Computed values

Task: estimate the DFT (r2SCAN) result for the (100) surface plane of orthorhombic HoCuS2 in Pnma (terminated by S over Ho).
Answer: specific surface energy 0.63 J m-2